Computed values

Q: What does DFT (PBEsol) give for BAs (space group F-43m) (in shear on (110) along [001], other stresses relaxed)?
A: The true shear stress at a shear strain of 1.4% is 2.10 GPa, the true shear stress at a shear strain of 3.5% is 5.26 GPa, the true shear stress at a shear strain of 7% is 10.5 GPa, the true shear stress at a shear strain of 10.5% is 15.6 GPa, the true shear stress at a shear strain of 14% is 20.5 GPa and the true shear stress at a shear strain of 17.5% is 24.9 GPa.

Q: What does r2SCAN meta-GGA give for In$_2$O$_3$ (space group Ia$\bar{3}$, cubic) (bixbyite, sheared along [1$\bar{1}$1] on (011) planes, other stresses held at zero)?
A: The true shear stress at a shear strain of 21% is 11.9 GPa, the true shear stress at a shear strain of 24.5% is 12.6 GPa and the true shear stress at a shear strain of 28% is 12.2 GPa.

Task: estimate the DFT (PBEsol) result for CuI (space group F$\bar{4}$3m, cubic) (shear plane (111), shear direction [$\bar{1}$$\bar{1}$2], remaining stresses zero).
Answer: true shear stress at a shear strain of 21% 3.17 GPa, true shear stress at a shear strain of 24.5% 3.75 GPa, true shear stress at a shear strain of 28% 4.27 GPa, true shear stress at a shear strain of 31.5% 4.63 GPa, true shear stress at a shear strain of 32.7% 4.66 GPa and true shear stress at a shear strain of 35% 4.56 GPa

Task: estimate the RPBE result for an ordered alloy with B substituting for 1 of 8 Al atoms in AlN (space group P6$_3$mc, hexagonal) (hexagonal wurtzite, P3m1-symmetric Al$_7$BN$_8$ cell with no net charge, shear deformation in the (10$\bar{1}$0)[$\bar{1}$2$\bar{1}$0] system, otherwise stress-free) (remark: the structure may change to another form before the highest stress).
Answer: true shear stress at a shear strain of 24.4% 13.9 GPa, true shear stress at a shear strain of 25.2% 12.1 GPa and true shear stress at a shear strain of 27% 5.49 GPa